Simulation summary

compound, space group, case, method, remark, computed widest band gap in the vicinity of the Fermi level [eV], computed electronic gap between occupied and empty levels [eV]
M-type LuTaO4, C2/c, "Y substituting for Lu, 1 in 4", r²SCAN+D3(BJ), -, 4.635, 4.635
barytocalcite CaBaC2O6, -, "S-on-O substitution (site 4 of 4), 1 in every 24 substituted", r2SCAN, doubtful: the cell isn't fully relaxed, 4.642, 4.642
Ga3AlP2As2, P-4m2, "Zn substituting for Al, 1 in 4", HSE06, -, 1.984, 0.000
ordered PtS0.75Se1.25, -, "Sn-on-Pt substitution (site 3 of 4) in a sheet, 1 in every 12 substituted", HSE12s, -, 2.121, 2.121